formula  system  functional  remark  maximum zone-center phonon frequency (no LO-TO splitting) [1/cm]
ZrSi2-type hafnium digermanide  -1.5% biaxial strain in the (001) plane  PET-MAD-S 1.6 (machine-learned potential)  without LO-TO splitting  245